Computed values

According to vdW-DF-cx, dirhodium phosphide [Fm-3m] has a formation energy of -0.7 eV per atom.